Calculated properties

At the HSE06 level, AuCu3(1 0 0) surface (I4/mmm) (slab thickness = 3.7 Å) shows a computed energy band gap of 0.00 eV. As measured, bulk AuCu3 (Fm-3m) has a band gap of 0 eV (a metal, no gap).